DFT results

The (11-20) surface of rhombohedral Ru<sub>6</sub>Pt [R-3m] (6.7 Å thin film) was studied in optB88-vdW (remark: doubtful: it includes the strain energy of another functional's geometry), where its γ<sub>surf</sub> equals 2.92 J/m2. The (100) surface of tetragonal K<sub>3</sub>OBr [P4/mbm] (10.9 Å thin film) was studied in HISS (remark: doubtful: it includes the strain energy of another functional's geometry), where its γ<sub>surf</sub> equals 0.28 J/m2. Within r2SCAN, the (010) surface of orthorhombic Pt<sub>3</sub>In<sub>2</sub>Sb [Cmcm] (3.5 Å thin film) is found to have a γ<sub>surf</sub> of 0.82 J/m2. Within PBEsol, the (100) surface of orthorhombic Co<sub>3</sub>Pt<sub>3</sub>Ni<sub>2</sub> [Immm] (9.1 Å thin film) is found to have a γ<sub>surf</sub> of 2.58 J/m2. The (001) surface of tetragonal NbAu<sub>2</sub> [I4/mmm] (18.1 Å thin film) was studied in PET-OMat-S (machine-learned potential), where its γ<sub>surf</sub> equals 0.95 J/m2. The (11-20) surface of In2Al2NP3 [P3m1] (9.6 Å film) was studied in PBEsol, where its γ<sub>surf</sub> equals 0.68 J/m2. The (311) surface of L12 Fe<sub>3</sub>Ga (6.5 Å thin film) was studied in r2SCAN, where its γ<sub>surf</sub> equals 2.29 J/m2. Within SevenNet-0 (machine-learned potential), the (10-11) surface of rhombohedral VMo<sub>6</sub> [R-3m] (7.5 Å thin film) is found to have a γ<sub>surf</sub> of 3.03 J/m2.